First-principles data

ordered Mg₀.₅Zn₀.₅O in Cm, (010)-plane biaxial strain: -1%
functional: rigid-ion Morse (force field)
cell volume per atom: 11.8 Å³ per atom

V₂YF₁₁ in I4/mcm
functional: r2SCAN
calculated E_CBM − E_VBM over the mesh k-points only (may exceed the true Eg, taken as 0 if below 0.1 eV): 0.71 eV

Heusler SnNi₂Li
functional: PBEsol
elastic stiffness constant C44: 79.31 GPa
Poisson's ratio (Hill): 0.392

CrMnSr₂O₆ in P4/mmm
functional: PET-OMat-S (machine-learned potential)
lowest optical phonon frequency at Γ (imaginary shown as negative): 108.5 cm⁻¹

Ni₃CoGe₂Si₂ in Pm
functional: PBE
E_form: -0.38 eV atom⁻¹

Ni₂PtCo₃Fe₂ in Pmmm, (001)-plane biaxial strain: -1%
functional: EAM (force field)
cell volume per atom: 11.4 Å³ per atom

ZnCu₇ in P2/m, under uniaxial strain of -3% in the [100] direction
functional: PBEsol
cell volume per atom: 11.5 Å³ per atom

SnMg₂GeO₆ in R3
functional: revPBE
remark: doubtful
hole effective mass mh* harmonically averaged over directions: 1.978 m0